Fe2InTi [P4/mmm] | BEEF-vdW | density of states N(E) averaged over approximately E_F ± 0.2 eV 0.834 states/eV per atom | average band velocity magnitude at E_F 1.887 10⁵ m/s | spin polarization around the Fermi energy -67.65 % | highest spin magnetic moment among all atomic sites 0.889 μB | MAE per atom (> 0 for easy axis) -0.024 meV atom⁻¹ | K_u -0.280 MJ/m³